DFT results

PBEsol run on VGe2O6 (C2/c), (001) surface, 5.2 Å film finished: net spin moment = 0.00 μB/atom
SCAN run on Tl₂ReBr₆ (C2/m), atomically thin sheet, thickness 1 layer (remark: not the ground state) finished: net spin moment = 0.33 μB/atom
PBEsol run on CrBO4 (I-4), (100) surface, 4.6 Å film finished: net spin moment = 0.17 μB/atom
r2SCAN+rVV10 run on RbFeO₆I (P312) finished: net spin moment = 0.22 μB/atom